compound, symmetry, case, functional, remark, result
amorphous HfO₂ with 6.7 OH/nm², -, "reaction O-H* + Ru(EtCp)2 → O-Ru(EtCp)* + EtCpH (Ru(EtCp)2 = bis(ethylcyclopentadienyl)ruthenium) at a full inhibitor layer of acetylacetone (enol) (bound by Hacac + OH* → C5H7O2* + H2O; 3.3 per nm²), less one molecule per cell,, 1.19 nm² surface unit cell, gas-phase pressure of 10 Pa", transition-state theory on rev-vdW-DF2//r2SCAN+rVV10, "not checked against measurements; a higher saddle may lie on the way; crowded by its periodic images; from a constrained structure, not a true saddle; one patch of a glass that a learned potential made; the separated products may be too high; with estimated vibrations", "log10(net TOF / s⁻¹) at 150 °C, without competing reactions -31.8; log10(net TOF / s⁻¹) at 250 °C, without competing reactions -26.1; log10(net TOF / s⁻¹) at 350 °C, without competing reactions -22.2"
breakdown of surface-bound CH₃ to adsorbed CH₂ and one H adatom on molybdenum (110) precovered with 5.3 × 10¹⁴ CH₃/cm², -, 1.12 nm² surface supercell, harmonic transition-state theory on optB88-vdW//rev-vdW-DF2, the same calculation in rev-vdW-DF2 missed its lab check on clean surfaces' barriers, log10 of the forward rate coefficient in s⁻¹ at 200 °C 8.2; log10 of the forward rate coefficient in s⁻¹ at 300 °C 9.1; log10 of the forward rate coefficient in s⁻¹ at 400 °C 9.7
gas-phase dissociation SnMe3(SiMe3)⁻ → SnMe2(SiMe3)⁻ + CH3, -, -, ωB97M-V//ωB97X-D3(BJ), not checked against measurements; the ion is at best metastable, ΔE of dissociation at 0 K 0.64 eV
"In-Ga-Zn oxide (amorphous, 2:2:1 metal atomic ratio)", -, "Ga atom (bonded to 5 O at 1.83 to 2.00 Å), melt-quench model no. 3, without defects", HSE06 on r2SCAN geometries, such values missed their lab check; a learned potential made the glass, gallium-71 quadrupolar coupling C_Q -8.9 MHz
gaseous GaMe2(OSiMe3), -, name: dimethyl(trimethylsiloxo)gallium, r2SCAN-D4//ωB97X-D3(BJ), not checked against measurements, vertical IP 8.74 eV; adiabatic ionization energy 8.38 eV; AEA 0.30 eV; anion VDE 1.28 eV
"stepped 4H-SiC(0001) surface with bilayer steps, H-terminated except at the reaction site", -, "reaction N2(g) → N2* (addition to dangling bonds; one N atom bonds to each site) at an atom of a step's edge and a top atom bonded to it (bare C and bare Si), surface cell area 2.62 nm²", rev-vdW-DF2//r2SCAN+rVV10, r2SCAN+rVV10 missed its lab check on barriers, "ΔE‡ (from the adsorbed state) 1.06 eV; apparent barrier referenced to separated reactants 0.87 eV; activation energy for the back reaction 0.10 eV; overall activation energy, largest rise from any state to a later one 1.06 eV"
gas-phase reaction Ga(OMe)3 + H2S → Ga(OMe)2(SH) + MeOH, -, -, transition-state theory on PBE0-D3(BJ), not checked against measurements; the reactants first form a complex; the barrier from the reactants' complex may be much higher, "lg(k′/s⁻¹) at 200 °C and 100 Pa coreactant partial pressure, pseudo-first-order 5.5; lg(k′/s⁻¹) at 300 °C and 100 Pa coreactant partial pressure, pseudo-first-order 4.9; lg(k′/s⁻¹) at 400 °C and 100 Pa coreactant partial pressure, pseudo-first-order 4.5"
In-Zn-O in the amorphous phase (In:Zn at. ratio 5:1), -, "O atom (bonded to 3 In and 1 Zn at 2.06 to 2.16 Å), melt-quench model no. 1, without defects", HSE06 on r2SCAN geometries, such values missed their lab check; a learned potential made the glass, C_Q(¹⁷O) -2.13 MHz
aqueous-phase oxidative attack of H₂O₂ on the Ge–Ge bond of a Ge(GeH₃)₂(OH)-GeH₃ cluster representing germanium, -, "one-step oxidation, [etchant] = 1 M, 3 extra explicit H2O", ωB97M-V/SMD//B3LYP-D4, "this method missed its lab check; the change with temperature is unreliable; B3LYP-D4 and ωB97M-V disagree, so the saddle may be misplaced; probably too high, as this functional overestimates saddles with a long O-O bond; ωB97M-V's barriers for Ge and SiGe are far above those from measured etch rates", "Gibbs free energy of activation ΔG‡ at 80 °C for the greatest climb from the reactants or any previously reached minimum 170.9 kJ/mol; log10 k (Eyring, per bond, k in s⁻¹, 80 °C, 1 M etchant) -12.4"
"InMe3 adsorbed on Si(111), with one H on each top Si atom", -, "molecular adsorption, coverage 0.87 nm⁻²", ωB97M-V//r2SCAN+rVV10, not checked against measurements, adsorption energy E_ads (negative = exothermic) -0.44 eV
gas-phase reaction e + CH₂FCH₂F → CH₂FCH₂⁺ + F + 2e with rearrangement of the fragment ion, -, "parent molecule: 1,2-difluoroethane", r2SCAN-D4//ωB97X-D3(BJ), -, thermodynamic energy threshold E_thr at 0 K 12.36 eV
an isolated pair of neutral N and Kr atoms, -, "lowest electronic state found, relative to the separate atoms", scalar-relativistic r2SCAN, not checked against measurements, interaction energy at a separation of 0.9 Å 74.67 eV; interaction energy at a separation of 1 Å 45.25 eV; interaction energy at a separation of 1.1 Å 27.64 eV; interaction energy at a separation of 1.2 Å 17.17 eV; interaction energy at a separation of 1.3 Å 10.98 eV; interaction energy at a separation of 1.4 Å 7.310 eV
Al, "Fm3̄m, no. 225", "Ti-P complex formed by replacing two Al atoms with one Ti and one P, 108-atom host supercell", r²SCAN, this method missed its lab check on indium's pairs in Cu and Ag, binding energy E_b in the most energetically favorable arrangement identified (positive values indicate attraction) 0.179 eV
amorphous Ta₂O₅ with 4.7 OH/nm², -, "reaction O-H* + Ru(EtCp)2 → O-Ru(EtCp)* + EtCpH (Ru(EtCp)2 = bis(ethylcyclopentadienyl)ruthenium) at a full inhibitor layer of butanethiol (bound by BuSH + OH* → C4H9S* + H2O; 3.1 per nm²), 1.27 nm² surface unit cell, gas-phase pressure of 10 Pa", transition-state theory on optB88-vdW//r2SCAN+rVV10, "not checked against measurements; from a constrained structure, not a true saddle; one patch of a glass that a learned potential made; the separated products may be too high; the slab has a lower form; with estimated vibrations", "log10(net TOF / s⁻¹) at 150 °C, without competing reactions -7.4; log10(net TOF / s⁻¹) at 250 °C, without competing reactions -6.4; log10(net TOF / s⁻¹) at 350 °C, without competing reactions -5.8"
"SiO₂(101) (α-cristobalite, 4.9 single SiOH/nm²)", -, "reaction O-H* + MoOCl4 → O-MoOCl3* + HCl, 1.63 nm² surface unit cell, gas-phase pressure of 10 Pa", transition-state theory on rev-vdW-DF2//r2SCAN+rVV10, this method missed its lab check on sticking probabilities; a lower path may exist, "log10(net TOF / s⁻¹) at 150 °C, without competing reactions 0.3; log10(net TOF / s⁻¹) at 250 °C, without competing reactions 0.1; log10(net TOF / s⁻¹) at 350 °C, without competing reactions 0.0; log10(net TOF / s⁻¹) at 450 °C, without competing reactions 0.0"
molybdenite (MoS₂), "P6₃/mmc, no. 194", As in an interstitial position, HSE, a lower state may be missing; a further charge may be stable; this method missed its lab check, lowest charge state that is stable -1 e
amorphous InGaZnO4 (cooled at 3 K/ps), -, "O atom (bonded to 1 In, 1 Ga and 1 Zn; 2.96 Å from the defect) at interstitial H (charge +1; as a hydroxyl; nearest metals Zn at 2.4 Å, In at 2.6 Å, In at 2.7 Å, In at 2.8 Å and In at 2.8 Å)", HSE06 on r2SCAN geometries, such values missed their lab check; a learned potential made the glass, C_Q(¹⁷O) 5.62 MHz
Si₃₀B₈O₇₂ glass (a borosilicate with cation ratio B:Si = 4:15), -, "reaction B-O + H2O → B-OH + H-O of one molecule with one B-O bond, at one 1.36 Å bond picked for a low transition state, with the attacked B bonded to 3 O, and the leaving O to 1 B and 1 Si at an angle of 141° to the bond, with the molecule beside it, before it reacts", r2SCAN+rVV10, the glass is a bond-switching model, interatomic distance from the attacked B center to the leaving-group O 1.42 Å; internuclear distance r between the attacked boron and the oxygen of the attacking molecule 1.71 Å; internuclear distance r from the transferred H to the O of the attacking molecule 0.98 Å; d(O_leaving–H_transferred) 2.60 Å
an isolated pair of neutral Ca and Bi atoms, -, "lowest electronic state found, spin-unrestricted", scalar-relativistic r2SCAN, -, ⟨S²⟩ at 0.7 Å 3.77; ⟨S²⟩ at 0.8 Å 3.76; ⟨S²⟩ at 0.9 Å 3.76; ⟨S²⟩ at 1 Å 0.75; ⟨S²⟩ at 1.1 Å 0.75; ⟨S²⟩ at 1.2 Å 0.75
amorphous In-Ga-Zn oxide (In:Ga:Zn = 5:1:6), -, "Zn atom (bonded to 4 O; 3.70 Å from the defect) at an O vacancy (charge 0; the missing O was bonded to 2 In and 2 Zn; nearest metals In at 1.4 Å, Zn at 2.2 Å, Zn at 2.6 Å, Zn at 2.6 Å and In at 2.7 Å)", HSE06 on r2SCAN geometries, such values missed their lab check; a learned potential made the glass, C_Q (e²qQ/h) of ⁶⁷Zn 15.3 MHz
gaseous HfF4(NCMe)⁻, -, "doublet, anion of: (acetonitrile)tetrafluorohafnium", ωB97X-D3(BJ), -, maximum F-Hf-N angle 123 °
CH3N adsorbed on Si-terminated C49-TiSi2(021) (axes a < c < b), -, -, rev-vdW-DF2, -, "adsorbate net charge from Bader charge analysis -1.27 e; work-function difference between the surface with and without the adsorbate, one adsorbate per 1.36 nm² -0.23 eV; top harmonic vibrational frequency of the adsorbed species 2981 cm-1"
amorphous In-Ga-Zn oxide (In:Ga:Zn = 4:1:1), -, "O atom (neighbours Ga at 1.86 Å (which has 4 O), In at 2.05 Å (5 O), In at 2.10 Å (5 O)), defect-free, quenched sample 3, 1 eV broadening, energy scale calibrated to ZnO's measured peak", r2SCAN with a full core hole, not checked against measurements; a learned potential made the glass, "X-ray absorption cross-section σ at O K-edge peak 1 of 4 1.02 Mb; O K-edge XANES peak height (absolute cross section, 2nd of 4 peaks) 0.68 Mb; O K-edge absorption cross section at the 3rd of 4 peaks 0.53 Mb; O K-edge XAS peak cross-section (peak 4 of 4) 0.55 Mb"
elementary step Al(C₂H₅)₂I* → Al(C₂H₅)₂* + I* at the Al/Sc-terminated (111) surface of Al₃Sc, -, -, harmonic transition-state theory on optB88-vdW//rev-vdW-DF2, "the same calculation in rev-vdW-DF2 missed its lab check on barriers; an adsorbate has partly split; no saddle, as the path falls straight to the products", log10 of the forward rate coefficient in s⁻¹ at 200 °C 11.8; log10 of the forward rate coefficient in s⁻¹ at 300 °C 11.9; log10 of the forward rate coefficient in s⁻¹ at 400 °C 11.9